| compound | symmetry | functional | result |
|---|---|---|---|
| Mg2Au6Zn | P42/mnm | r2SCAN | density of states at the Fermi level with spin-orbit coupling 0.25 per eV per atom |
| HfZrFe2 | P4/mmm | r2SCAN | density of states at the Fermi level with spin-orbit coupling 0.37 per eV per atom; atomization energy per atom with SOC 5.29 eV atom⁻¹ |